compound & symmetry & method & remark & electron effective mass m* [m0] \\
\hline
Al$_4$PAs$_2$Sb & Pm, No. 6 & LAK & doubtful & 0.30 \\